Computed values

Crystal  Symmetry  Case  Functional  Remark  Result
ordered Ti3Al0.5In0.5C  Pmma  +3% biaxial strain in the (100) plane  DFT-LDA  -  density of states N(E) averaged over approximately EF ± 0.4 eV 0.742 states/eV per atom
TiSi3C4  P3m1  -  DFT (PBE)  -  effective mass of electrons 0.99 m0
lithium tantalum cobalt oxide (Li4TaCo3O8)  R-3m  -4.5% uniaxial strain along [0001]  r²SCAN+rVV10  -  maximum site-projected spin moment 2.799 Bohr magnetons
CSi11  C222  -  DFT-LDA  doubtful: it includes the strain energy of another functional's geometry  formation energy per atom 0.44 eV per atom
HfSiO4  R-3m  +0.75% biaxial strain in the (0001) plane  DFT (PBE)  doubtful  direction-averaged hole mass mh (harmonic mean) 1.937 m0
titanium silicide (TiSi)  Cmmm  +2% uniaxial strain along [100], other dimensions held  DFT-LDA  -  density of states N(E) averaged over approximately EF ± 0.2 eV 0.527 states/eV per atom; strain energy Es 3.629 meV/atom; uniaxial normal stress (compression negative) 4.316 GPa
barium lead tin oxide (BaPbSn2O6)  P4/mmm  -1% uniaxial strain along [110]  DFT (PBE)  -  strain energy Es 1.045 meV/atom; uniaxial normal stress (compression negative) -2.144 GPa
SnSi3CGe3  Pmm2  -3.6% biaxial strain in the (001) plane  PBEsol+D3(BJ)  -  density of states N(E) averaged over approximately EF ± 0.2 eV 0.154 states/eV per atom
Cu-Pd-Au-Sn compound CuPd2AuSn2  P-3m1  at 10 GPa  optB88-vdW  -  density of states N(E) averaged over approximately EF ± 0.2 eV 0.240 states/eV per atom
Al3P2As  P3m1  -  DFT-LDA  -  direction-averaged hole mass mh (harmonic mean) 0.307 m0; Hill shear modulus 45.13 GPa; VRH Young's modulus 115.1 GPa; elastic modulus C11 154.3 GPa; elastic modulus C12 55.44 GPa
Ga2NP  P3m1  -3% biaxial strain in the (0001) plane  DFT (PBEsol)  -  strain energy Es 20.76 meV/atom; direction-averaged in-plane stress σip (positive for tension) -7.501 GPa
ordered Mg0.2Hg0.8S  I-4  -  PET-MAD-S 1.6 (machine-learned potential)  -  lowest zone-centre optic mode frequency (negative when imaginary) 23.77 cm⁻¹